DFT results

## tin antimonide (Sn$_5$Sb) (P6/mmm)
r2SCAN results
imaginary dielectric function ε$_2$ (interband only) at 3 eV: 6.1
imaginary dielectric function ε$_2$ (interband only) at 5 eV: 4.6

## titanium tantalum nitride (Ti$_5$TaN$_6$) (C2/m)
r2SCAN results
imaginary dielectric function ε$_2$ (interband only) at 3 eV: 2.2
imaginary dielectric function ε$_2$ (interband only) at 5 eV: 4.9

## Cu$_8$Zn$_2$Al intermetallic (Immm)
r2SCAN results
imaginary dielectric function ε$_2$ (interband only) at 3 eV: 7.4
imaginary dielectric function ε$_2$ (interband only) at 5 eV: 6.0

## ordered Ba$_{0.5}$Sr$_{0.5}$GaSi (P$\bar{3}$m1)
r2SCAN results
imaginary dielectric function ε$_2$ (interband only) at 0.5 eV: 7.1
imaginary dielectric function ε$_2$ (interband only) at 0.75 eV: 10
imaginary dielectric function ε$_2$ (interband only) at 1 eV: 11
imaginary dielectric function ε$_2$ (interband only) at 1.25 eV: 7.5
imaginary dielectric function ε$_2$ (interband only) at 1.5 eV: 5.7
imaginary dielectric function ε$_2$ (interband only) at 2 eV: 9.2